Crystal & System & Functional & Remark & Largest displacement of O from its ideal site [Å] & Largest displacement of F from its ideal site [Å] \\
\hline
(In, F) co-substituted perovskite SrZrO3 (1 In on Zr sites and 1 F on O sites per 8 formula units) & lowest arrangement found, stress-free, space group P1 & r²SCAN+rVV10 & not checked against measurements & 0.58 & 0.55 \\